Computed values

- Sc4Se3STe2 (space group C2, no. 5): r²SCAN (remark: without LO-TO splitting) highest Γ-point phonon frequency 291 cm-1